Simulation summary

Al on Zr's site next to interstitial H in monoclinic ZrO2 (P21/c) (charge +1, spin 1/2, about C1 symmetry, nucleus: Zr with 7 O at 2.02 to 2.33 Å, 2.14 Å from the atom with the most spin) was studied in hybrid DFT (HSE06) (remark: a lower, rearranged state exists), where its quadrupolar coupling constant of ⁹¹Zr equals -27.5 MHz, its asymmetry parameter η equals 0.16, its atomic spin population (Voronoi partitioning) equals -0.016 electrons, its integrated s spin density inside the atomic PAW sphere equals -0.003 electrons, its spin-up minus spin-down p occupation in the atom's PAW sphere equals -0.001 electrons and its d-projected spin magnetization within the atom's PAW sphere equals -0.012 electrons.

F on O's site next to N on O's site in HfZrO4 (Pc) (polar orthorhombic phase, Hf and Zr in alternate (001) planes, charge -1, spin 1/2, on the O site with 1 Hf and 2 Zr at a mean 2.11 Å and the O site with 2 Hf and 2 Zr at a mean 2.19 Å, about C1 symmetry, nucleus: Zr with 7 O at 2.08 to 2.21 Å, 3.31 Å from the atom with the most spin) was studied in hybrid DFT (HSE06) (remark: not checked against measurements), where its quadrupolar coupling constant of ⁹¹Zr equals 11.4 MHz and its asymmetry parameter η equals 0.84.